Simulation summary

1. Cr2WAlN4 [P3m1]: MACE-MPA-0 (machine-learned potential) elastic stiffness coefficient c44 87.74 GPa, Poisson's ratio from the Hill-averaged bulk and shear moduli 0.294, v_L (polycrystal) 6.947 km/s, polycrystalline transverse sound velocity 3.754 km/s, θ_D^el 601.9 K